{"formula": "AlB2P2As", "sg": "Imm2, No. 44", "xc": "DFT-PBEsol", "longest P bond length in the first coordination shell [angstrom]": 2.036}
{"formula": "Zr7P4O8", "sg": "P-1, No. 2", "case": "+0.5% uniaxial strain along [010]", "xc": "DFT-r2SCAN", "longest P bond length in the first coordination shell [angstrom]": 2.732, "mean transverse strain ε_trans [%]": -0.158}
{"formula": "In3PAsSb", "sg": "Cm, No. 8", "case": "-1.2% biaxial strain in the (001) plane", "xc": "DFT-PBE", "longest P bond length in the first coordination shell [angstrom]": 2.626, "(001) out-of-plane strain [%]": 1.055}
{"formula": "CoAsP", "sg": "P21, No. 4", "case": "-2.4% biaxial strain in the (001) plane", "xc": "DFT-PBE", "longest P bond length in the first coordination shell [angstrom]": 2.415}